{"formula": "PdK2TeO5", "sg": "No. 74", "xc": "DFT-r2SCAN", "bulk modulus K [GPa]": 94}
{"formula": "half-Heusler IrZrAs", "xc": "DFT-r2SCAN", "bulk modulus K [GPa]": 170}
{"formula": "VZnTlO4", "sg": "No. 9", "xc": "DFT-r2SCAN", "bulk modulus K [GPa]": 38}
{"formula": "Be2ZrH", "sg": "No. 187", "xc": "DFT-PBE", "bulk modulus K [GPa]": 131}
{"formula": "Pt4Rh4Sb", "sg": "No. 139", "xc": "DFT-r2SCAN", "bulk modulus K [GPa]": 253}
{"formula": "δ-Bi2Pt", "xc": "DFT-r2SCAN", "bulk modulus K [GPa]": 89}
{"formula": "InPtTh", "sg": "No. 62", "xc": "DFT-r2SCAN", "bulk modulus K [GPa]": 110}
{"formula": "ZrNiS2", "sg": "No. 62", "xc": "DFT-r2SCAN", "bulk modulus K [GPa]": 105}